DFT results

At the ωB97M-V//ωB97X-D3(BJ) level, dissociative electron capture by gaseous Co(SiH$_3$)(CO)$_4$ to form the Co(SiH$_3$)(CO)$_3$⁻ anion and neutral CO (remark: not checked against measurements; the double hybrid and the other functionals disagree) shows a thermochemical threshold energy at 0 K of -0.68 eV.

According to r2SCAN-D4//ωB97X-D3(BJ), the gas-phase dissociative ionization e⁻ + GeEtCl → GeEt + Cl⁺ + 2 e⁻ (remark: not checked against measurements) has a thermochemical threshold energy at 0 K of 17.22 eV.

At the PBE0-D3(BJ)//ωB97X-D3(BJ) level, dissociative electron attachment to gas-phase GeCl$_3$(NCO) yielding Cl⁻ and GeCl$_2$(NCO) (remark: not checked against measurements) shows a thermochemical threshold energy at 0 K of 0.26 eV.

According to CCSD(T)//ωB97X-D3(BJ), the gas-phase dissociative electron attachment e⁻ + Ga(NEt2) → Ga⁻ + NEt2 (remark: not checked against measurements; an atom's spin-orbit lowering may be too small) has a thermochemical threshold energy at 0 K of 2.92 eV.

According to r2SCAN-D4//ωB97X-D3(BJ), gas-phase formation of a rearranged OCH$_3$⁺ ion via e⁻ + CF$_3$OCH$_3$ → CF$_3$ + OCH$_3$⁺ + 2e⁻ (parent molecule: methyl trifluoromethyl ether) has a thermochemical threshold energy at 0 K of 11.54 eV.

At the CCSD(T)//ωB97X-D3(BJ) level, Cl-atom loss on electron ionization of gaseous WCl$_2$Br (products: WClBr⁺ + Cl + 2 e⁻) (remark: not checked against measurements) shows a thermochemical threshold energy at 0 K of 12.27 eV.

According to B2GP-PLYP-D3(BJ)//ωB97X-D3(BJ), ion-pair production in the gas phase (e + GeH$_2$Br → GeHBr⁺ + H⁻ + e) (remark: not checked against measurements) has a thermochemical threshold energy at 0 K of 10.49 eV.

At the r2SCAN-D4//ωB97X-D3(BJ) level, the gas-phase dissociative ionization e⁻ + NEt2 → CH3CHNCH2CH3⁺ + H + 2 e⁻ (parent molecule: diethylaminyl radical) (remark: not checked against measurements) shows a thermochemical threshold energy at 0 K of 9.68 eV.